r²SCAN+rVV10 gives a (100) slab of U(BH4)4 (Cmcm) (2 H termination above H, B, H (out of 3 H) and 2 H) an energy of filled surface states above the top of the valence band of 0.43 eV and a direction-averaged surface stress (tensile positive) of -0.1 N/m.
r²SCAN with HSE06 band edges predicts that samarium incorporated on the cadmium sublattice in MgCdSi2As4 (I-4) (in the growth that favours it most) has a defect formation energy at mid-gap of 2.03 eV.
HSE06 gives Ti on Zr's site next to interstitial O in monoclinic ZrO2 (P21/c) (remark: the host may rearrange around Ti_Zr(+2)) an Eb (energy released on pairing) for Fermi level at the host's own trapped hole's level of 0.13 eV.
r2SCAN predicts that a (11-1) slab of Ba2Pd(PO4)2 (C2/m) (O termination above P, O, O, O and Ba, from the bulk band edges) has an ionization potential of 8.10 eV.
HSE06 predicts that a (001) slab of SmSF (P4/nmm) (S termination above Sm, from the bulk band edges) (remark: 4f levels left out) has an electron affinity χ of 4.97 eV.
HSE06 gives Sr on Ag's site in AgCuGa2Te2Se2 (C2) a charge-state transition level (+1/0) referenced to the VBM of 1.19 eV and a donor ionization energy (+1/0) of 0.00 eV.
PBE0 gives an interstitial hydrogen atom in h-boron nitride a charge-state transition level (+1/-1) referenced to the VBM of 3.42 eV.
r2SCAN predicts that a (10-12) slab of dhcp lanthanum (P63/mmc) (La termination above 2 La) has an electron work function of 2.89 eV. Experiment gives La (P63/mmc) a work function of 3.3 eV (thermal work function).
r²SCAN+rVV10 predicts that a (0001) slab of antimony(III) telluride (Sb2Te3) (P-3m1) (Te termination above Sb, from the bulk band edges) has an ionization potential of 4.67 eV.
r²SCAN+rVV10 with HSE06 band edges gives nitrogen incorporated on the tellurium sublattice in Mg3CdTe4 (P-43m) (remark: further charges may be stable) an emission FWHM at 300 K for electron capture in charge state 0 of 0.36 eV.
r²SCAN+rVV10 predicts that a (10-12) slab of La3CuSnSe7 (P63) (Se termination above Sn, Se and La and, on the other side, La termination above 2 Se) has a mean specific surface energy of 0.69 J m⁻² and a tensile surface stress averaged over both faces and all in-plane directions of 0.5 N/m.
RPA+ on HSE06's orbitals gives Pt_i diffusion in ordered zinc-blende InGaAs2 (q = 0) (remark: The program warned of gap_may_close) a migration energy Em for 3D transport of 0.66 eV.
HSE06 gives a random alloy of CuIn0.633Sc0.367O2 (R-3m) a calculated E_gap of 2.39 eV.
r²SCAN with HSE06 band edges gives a gold vacancy defect in AuGeAs (C2) (in the growth that favours it most) a defect formation energy at mid-gap of 1.92 eV.
r2SCAN predicts that a (100) slab of GdNi4P2 (P42/mnm) (a half-occupied layer of Gd termination above Ni) has a magnetization integrated within the sphere around each topmost Gd atom of 7.04 μB.
r²SCAN+U predicts that nickel orthoborate kotoite has an energy above the convex hull of 0.0 meV/atom and a mass per unit volume of 4.86 g/cc.
r²SCAN+U gives a (20-1) slab of trititanium pentoxide (Ti3O5) (C2/m) (O termination above Ti2O2) an O surface-atom displacement along the outward normal, referenced to the slab center of 0.06 angstrom.
r²SCAN with HSE06 band edges predicts that silicon incorporated on the arsenic sublattice in luzonite Cu3AsS4 (in the growth that favours it most) (remark: further charges may be stable) has a defect formation energy at mid-gap of -0.06 eV.
r2SCAN gives the (010) surface of Ag2W2O7 (P-1) (ending in half a plane of O over O) a γ_surf of 0.30 J m⁻².
r²SCAN+U predicts that a (100) slab of Sr2Mn2O5 (Pbam) (a half-occupied layer of O termination above O and SrO) has a γ_surf of 1.36 J m⁻².
r2SCAN predicts that Pt_i diffusion in diamond-cubic carbon (q = 0) has a migration energy Em for 3D transport of 4.66 eV.
HSE06 gives the (001) surface of V9S8 (P1) (ending in V2S2 over S, from the bulk band edges) an ionization potential of 4.61 eV.
r²SCAN+rVV10 predicts that a (001) slab of HgIn4Te3 (Pmn21) (HgTe3 termination above 3 In) has an electron work function of 5.05 eV.
r2SCAN gives Si_i diffusion in diamond-cubic germanium (Fd-3m) (q = 0) a migration barrier for 3D percolation of 0.56 eV.